Simulation summary

[HSE06 hybrid DFT] cubic Sr₂NF (Fd-3m), Srᵢ (remark: further charges may be stable): transition level above valence band (+2/+1) = 1.76 eV, transition level below conduction band (+2/+1) = 0.69 eV
[DD-RSH-CAM] rhombohedral KDyS₂ (R-3m), Hᵢ (remark: 4f levels left out): transition level above valence band (+1/-1) = 2.65 eV, transition level below conduction band (+1/-1) = 1.31 eV
[HSE06 hybrid DFT] triclinic Sb₈Se₉S₃ (P-1), Va_Se, site multiplicity 2, Wyckoff letter i, coordinates 0.02, 0.31, 0.79 (remark: further charges may be stable): transition level above valence band (+2/0) = 0.90 eV, transition level below conduction band (+2/0) = 0.58 eV
[r2SCAN meta-GGA] monoclinic ZrO2 (P21/c), Mg on Zr's site next to Nb on Zr's site (remark: the host may rearrange around Mg_Zr–Nb_Zr(+1)): transition level above valence band (+1/-1) = 0.36 eV
[DD-RSH-CAM] orthorhombic Cd₄OS₃ (Pmn2₁), Va_S, Wyck. 2a, frac. coords. 0 0.15 0.61 (remark: further charges may be stable): transition level above valence band (+2/0) = 2.03 eV, transition level below conduction band (+2/0) = 0.30 eV
[HSE06 hybrid DFT] Y4Ga2O9 (P21/c), Ga vacancy, site 4e at 0.09 0.67 0.39 (remark: further charges may be stable): transition level above valence band (-1/-3) = 2.48 eV, transition level below conduction band (-1/-3) = 2.85 eV
[HSE06 hybrid DFT] trigonal CdZnSe₂ (P3m1), Li_Cd: transition level above valence band (0/-1) = 0.11 eV, transition level below conduction band (0/-1) = 1.65 eV
[HSE06 hybrid DFT] beta-Ga₂O₃ (C2/m), (Sn_Ga + Ge_Ga) complex (remark: at or just beyond a band edge in HSE06): transition level above valence band (+2/0) = 4.30 eV, transition level below conduction band (+2/0) = -0.11 eV
[HSE06 hybrid DFT] cubic Na₃AsS₃ (P2₁3), Va_As (remark: further charges may be stable): transition level above valence band (+1/-1) = 1.73 eV, transition level below conduction band (+1/-1) = 1.70 eV, transition level above valence band (-1/-3) = 2.22 eV, transition level below conduction band (-1/-3) = 1.21 eV
[r²SCAN+rVV10 with HSE06 band edges] monoclinic Ag₂CdSnSeS₃ (Cm), Li_Cd: transition level above valence band (0/-1) = 0.06 eV, transition level below conduction band (0/-1) = 1.06 eV
[r²SCAN with HSE06 band edges] AgCuCdSiS4 (I-4), N on S's site (remark: further charges may be stable): transition level above valence band (0/-1) = 0.77 eV, transition level below conduction band (0/-1) = 1.35 eV
[r²SCAN+rVV10 with HSE06 band edges] orthorhombic BaCaMgSbP (Cmc2₁), K_Ba: transition level above valence band (0/-1) = 0.04 eV, transition level below conduction band (0/-1) = 1.26 eV
[HSE06 hybrid DFT] orthorhombic Ca₅Al₂Sb₆ (Pbam), Ge_Sb, Wyckoff site 4h, x = 0.02, y = 0.4, z = 0.5 (remark: further charges may be stable): transition level above valence band (0/-1) = 0.24 eV, transition level below conduction band (0/-1) = 0.39 eV
[HSE06 hybrid DFT] triclinic Na₂SiO₂(OH)₂·4H₂O (P-1), Va_H, site multiplicity 2, Wyckoff letter i, coordinates 0.28, 0.92, 0.44: transition level above valence band (+1/0) = 1.64 eV, transition level below conduction band (+1/0) = 4.77 eV, transition level above valence band (0/-1) = 1.97 eV, transition level below conduction band (0/-1) = 4.43 eV
[HSE06 hybrid DFT] rhombohedral NaHf₂(AsO₄)₃ (R-3c), Hᵢ: transition level above valence band (+1/-1) = 3.75 eV, transition level below conduction band (+1/-1) = 2.45 eV
[r²SCAN+rVV10 with HSE06 band edges] antiperovskite Sr₃BiN, Bi_N: transition level above valence band (+1/0) = 0.17 eV, transition level below conduction band (+1/0) = 0.75 eV